Formula; System; Functional; Remark; Net Rh growth per cycle (100 °C) [atoms/nm²]
Rh(hfac)(CO)₂/(CH₃)₂NNH₂ thermal ALD process for Rh on Rh(111); doses: 10 Pa for 2 s then 100 Pa for 10 s, with 5 s purges, hfac: hexafluoroacetylacetonate; a mean-field microkinetic model on r2SCAN+rVV10//rev-vdW-DF2 (worse than guessing on published processes); "this model missed its lab check; the model has no sink for the precursor's carbon, so any that stays limits growth; the slab's lower magnetic state isn't used; no growth of Rh, with solid C favoured; that may be false, as this functional puts deposition too far uphill; not yet steady"; 0.00